Simulation summary

Within r²SCAN+rVV10, a-Si56C44 (at.%, 2.342 g/cm3) (remark: a learned potential made the glass) is found to have a minimum thermal conductivity κ_min at 300 K from the Cahill model of 1.3 W/mK, a Cahill-Pohl lower limit to the thermal conductivity at high T of 1.8 W/mK, a v_L of 8.63 km s⁻¹ and a shear wave speed of 5.56 km s⁻¹.
amorphous In70Hf30 oxide was studied in r²SCAN+rVV10 (remark: a learned potential made the glass), where its minimum thermal conductivity κ_min at 300 K from the Cahill model equals 0.84 W/mK, its Cahill-Pohl lower limit to the thermal conductivity at high T equals 0.92 W/mK, its v_L equals 4.60 km s⁻¹ and its shear wave speed equals 2.34 km s⁻¹.
a-(SnO2)0.736(ZnO)0.228(Ga2O3)0.036 was studied in r²SCAN+rVV10 (remark: a learned potential made the glass), where its minimum thermal conductivity κ_min at 300 K from the Cahill model equals 0.97 W/mK, its Cahill-Pohl lower limit to the thermal conductivity at high T equals 1.1 W/mK, its v_L equals 5.23 km s⁻¹ and its shear wave speed equals 2.72 km s⁻¹.
amorphous Si65P15Ca10Y10 oxide was studied in r²SCAN+rVV10 (remark: a learned potential made the glass), where its minimum thermal conductivity κ_min at 300 K from the Cahill model equals 0.97 W/mK, its Cahill-Pohl lower limit to the thermal conductivity at high T equals 1.1 W/mK, its v_L equals 5.23 km s⁻¹ and its shear wave speed equals 3.15 km s⁻¹.